Simulation summary

| Compound | Symmetry | System | Functional | Result |
|---|---|---|---|---|
| ZrTe (zirconium monotelluride) | P-6m2 | Pb$_{\mathrm{Zr}}$ defect, 1 in 18 | PET-MAD-S 1.6 (machine-learned potential) | substitution energy E$_{sub}$ 2.69 eV |
| wurtzite-stannite Cu$_2$HgSiS$_4$ | - | Mo$_{\mathrm{Hg}}$ defect, 1 in 4 | DFT-PBEsol | total magnetization of the cell 1.926 μ_B; largest local magnetic moment (spin contribution) 1.076 μ_B |
| ZrCo2P2 | I4/mmm | (100) surface, 7.3 Å film | DFT-PBEsol | magnetization M 0.00 Bohr magnetons per atom |
| Mg$_2$Sc$_2$Pt$_3$ | R-3m | neutral Sc$_{\mathrm{Pt}}$ defect (14-fold site), 49-atom cell | DFT-r2SCAN | electronic density of states near the Fermi level (within about 0.4 eV) 0.484 states/eV per atom |